{"compound": "MnP-type ferrous sulfide", "measured": "bulk modulus 35 GPa (MnP type, single crystal, 298 K, high-pressure phase, extrapolated to zero pressure, diamond-anvil XRD compression)", "method": "r2SCAN+rVV10", "bulk modulus [GPa]": 90}
{"compound": "triclinic B46C13", "space_group": "P1", "method": "diffusion Monte Carlo on cohesion (with LDA's fixed nodes, against r2SCAN)", "cohesive energy correction ΔE_coh from diffusion quantum Monte Carlo [eV atom⁻¹]": -0.11}
{"compound": "B6S", "space_group": "R-3m", "method": "diffusion Monte Carlo on cohesion (with LDA's fixed nodes)", "DMC cohesive energy [eV atom⁻¹]": 5.84}
{"compound": "Sr3MnAsF5", "space_group": "P4/nmm", "method": "r2SCAN+U", "shear modulus [GPa]": 36, "elastic modulus [GPa]": 91}
{"compound": "NbAsO3", "space_group": "Immm", "method": "r2SCAN+rVV10", "average volume per atom [Å³ per atom]": 11.7}
{"compound": "ScNi3H", "space_group": "Pm-3m", "system": "double counting: fixed, bands: pbesol, kelvin: 600", "method": "PBEsol+DMFT at 600 K with a fixed double counting", "magnetic-ion PDOS normalized to the total DOS at the poorer DMFT gap edge (0 when the gap is absent or determined by a wide band) [%]": 0.00}
{"compound": "LaMgNiN3", "space_group": "P21/m", "method": "r2SCAN", "maximum magnetic moment on an individual atom [Bohr magnetons]": 1.01, "saturation magnetization [T]": 0.00, "energy gain of the FM state over the most stable alternative spin configuration [meV per magnetic atom]": -84}
{"compound": "tetragonal LuCrCoSi2", "space_group": "P4/nmm", "method": "r2SCAN", "shear modulus [GPa]": 92, "elastic modulus [GPa]": 225}
{"compound": "orthorhombic MnPdGe", "space_group": "Pnma", "method": "r2SCAN", "ΔE_f [eV atom⁻¹]": -0.38}
{"compound": "tetragonal Ta8Mn7In5", "space_group": "P4/mmm", "system": "double counting: fixed, bands: pbesol, kelvin: 600", "method": "PBEsol+DMFT at 600 K with a fixed double counting, paramagnetic", "charge gap of the paramagnetic DMFT solution [eV]": 0.0, "effective mass enhancement from dynamical mean-field theory": 1.11, "DMFT electronic specific heat coefficient per formula unit [mJ/(mol K²)]": 22.8, "DMFT persistent local moment [Bohr magnetons]": 0.11, "maximum instantaneous local moment along a single axis (DMFT) [Bohr magnetons]": 1.76}
{"compound": "hexagonal ReFe6B3", "space_group": "P63mc", "method": "r2SCAN", "maximum magnetic moment on an individual atom [Bohr magnetons]": 2.48, "saturation magnetization [T]": 1.66, "absolute DOS spin polarization at E_F [%]": 32, "energy gain of the FM state over the most stable alternative spin configuration [meV per magnetic atom]": 88.1}
{"compound": "orthorhombic Co2NiB", "space_group": "Pnma", "method": "r2SCAN", "net magnetization [μB per atom]": 0.82}
{"compound": "triclinic TiMn3Si8B48", "space_group": "P1", "method": "r2SCAN", "maximum magnetic moment on an individual atom [Bohr magnetons]": 3.94, "saturation magnetization [T]": 0.00, "energy gain of the FM state over the most stable alternative spin configuration [meV per magnetic atom]": -23}
{"compound": "hexagonal Ni2BeAs2", "space_group": "P63mc", "system": "nonmagnetic calculation", "method": "r2SCAN+rVV10", "ΔE_f [eV atom⁻¹]": -0.28}
{"compound": "hexagonal YAgO2", "space_group": "P63/mmc", "system": "(20-21) facet", "method": "r2SCAN", "remark": "may be polar", "surface formation energy [J/m^2]": 1.04}
{"compound": "trigonal MnHfN2", "space_group": "P3m1", "method": "r2SCAN+U", "calculated bandgap [eV]": 1.73}